Simulation summary

the elementary step HI_ad → H_ad + I_ad on the Mo(110) surface in the presence of 1.7 coadsorbed C₆H₆ per nm² (lateral cell area: 1.75 nm²) was studied in RPBE//rev-vdW-DF2 (remark: not checked against measurements), where its reaction energy (each species adsorbed separately) equals -2.35 eV.
An O atom (bonded to 3 W of the surface; one of 2 alike) of reacted RuO4 (split into O2Ru (on W) and 2 × O (on W)) on p(2×1)-O/W(110) (0.5 ML, threefold hollow) (adsorbed at an areal density of 0.88/nm²) was studied in RPBE ΔSCF on r²SCAN+rVV10 geometries (remark: its lab check passed, but had no case like this; other products may be lower), where its core-level O 1s binding energy (from the Fermi level, calibrated to one measured line) equals 530.28 eV.